Simulation summary

formula & method & shortest interfacial contact distance [Å] & interface dipole (ID) [eV] \\
\hline
copper indium diselenide (110) covered by CaAg (001) & r2SCAN+rVV10 & 2.62 & -1.53 \\